* NiPt$_{7}$ (Fm-3m, #225): MACE-MPA-0 (machine-learned potential) longitudinal wave speed c$_{L}$ in a polycrystal 4.120 km s⁻¹, isotropic aggregate V$_{S}$ 1.816 km s⁻¹, θ$_{D}$^el 246.4 K
* AlFe$_{2}$ (P-3m1, #164): r2SCAN longitudinal wave speed c$_{L}$ in a polycrystal 6.537 km s⁻¹, isotropic aggregate V$_{S}$ 3.666 km s⁻¹, θ$_{D}$^el 525.9 K
* alpha-Al: PET-OMat-S (machine-learned potential) longitudinal wave speed c$_{L}$ in a polycrystal 6.408 km s⁻¹, isotropic aggregate V$_{S}$ 3.140 km s⁻¹, θ$_{D}$^el 413.1 K [experimental value: longitudinal speed of sound 6.38 km/s, transverse speed of sound 3.04 km/s (298 K), Debye temperature 398 K (calorimetric, fitted to heat capacity curve)]
* TaB (Fm-3m, #225): PET-OMAD-S (machine-learned potential) longitudinal wave speed c$_{L}$ in a polycrystal 5.942 km s⁻¹, isotropic aggregate V$_{S}$ 3.590 km s⁻¹, θ$_{D}$^el 517.2 K
* FeMn$_{2}$Si (F-43m, #216): SevenNet-l3i5 (machine-learned potential) longitudinal wave speed c$_{L}$ in a polycrystal 6.596 km s⁻¹, isotropic aggregate V$_{S}$ 3.045 km s⁻¹, θ$_{D}$^el 457.5 K
* Lu$_{2}$MgB$_{6}$ (P6$_{3}$/mmc, #194): PBEsol longitudinal wave speed c$_{L}$ in a polycrystal 7.036 km s⁻¹, isotropic aggregate V$_{S}$ 4.500 km s⁻¹, θ$_{D}$^el 672.6 K
* Sr6SnO8 (Fm-3m): SevenNet-0 (machine-learned potential) longitudinal wave speed c$_{L}$ in a polycrystal 5.593 km s⁻¹, isotropic aggregate V$_{S}$ 3.184 km s⁻¹, θ$_{D}$^el 403.7 K
* GaPtTiLi (F-43m, #216): MACE-MPA-0 (machine-learned potential) longitudinal wave speed c$_{L}$ in a polycrystal 5.091 km s⁻¹, isotropic aggregate V$_{S}$ 2.689 km s⁻¹, θ$_{D}$^el 367.4 K